{"compound": "(11-20) Mg2Cd3S4Te surface", "space_group": "R3m, #160", "system": "d_slab = 8.3 Å", "method": "DFT (r2SCAN)", "ionization energy [eV]": 5.98}
{"compound": "chalcostibite CuSbS2", "system": "vanadium-for-Sb substitution, 1 out of 8", "method": "DFT (PBEsol)", "net spin moment of the cell [μB]": 2, "largest spin moment on one atom [μB]": 1.710}
{"compound": "Cu2InAlTe4", "space_group": "I-4", "method": "PBEsol+D3(BJ)", "mean electron effective mass [m_e]": 0.07}
{"compound": "Y5Sc3C2N2S4", "space_group": "Cm, #8", "method": "DFT (r2SCAN)", "mean distance from Y to its 6 nearest neighbours [Å]": 2.594, "mean distance from Sc to its 6 nearest neighbours [Å]": 2.568}
{"compound": "intermetallic Fe2ZnAl", "space_group": "P4/mmm, #123", "method": "hybrid DFT (HSE06)", "volume [Å³/atom]": 13.5}
{"compound": "intermetallic Cu6Zn5Al", "space_group": "C2/m, #12", "method": "BEEF-vdW", "density of states within about 0.4 eV of the Fermi level [states/eV per atom]": 0.226}
{"compound": "Ca2MgO3 (calcium magnesium oxide)", "space_group": "P-3m1, #164", "method": "DFT (r2SCAN)", "lattice constant a [Å]": 3.257, "lattice constant c [Å]": 8.000}
{"compound": "CsNbP2O8", "space_group": "C2/m", "system": "neutral Cu interstitial, 36-atom cell, from the pure elements", "method": "DFT (PBEsol)", "formation energy [eV]": 1.77}